crystal  space group  case  functional  remark  result
orthorhombic Ba2RhPdSn4  Amm2, No. 38  biaxially strained by +3% in the (100) plane  vdW-DF-C09  doubtful: the k-mesh, or the interpolation on it, may be too coarse  near-Fermi-level density of states (DOS, window half-width ≈ 0.2 eV) 0.479 states/eV per atom
monoclinic CoNi4Si10  C2/m, No. 12  -  PBEsol  -  near-Fermi-level density of states (DOS, window half-width ≈ 0.4 eV) 0.234 states/eV per atom
tetragonal Sc2MnCuC  P4/mmm, No. 123  -  HSE06  not the ground state; doubtful: it includes the strain energy of another functional's geometry  E_form -0.2 eV per atom
Cu3Ag3In2  R-3m  -1.5% biaxial strain in the (10-10) plane  r2SCAN  -  c lattice constant 13.51 angstrom; volumetric mass density 9.607 g/cm^3; ⟨dNN⟩ 2.783 angstrom; min. Cu–1NN distance 2.783 angstrom; longest Cu bond length in the first coordination shell 2.897 angstrom; out-of-plane strain normal to (10-10) 1.984 %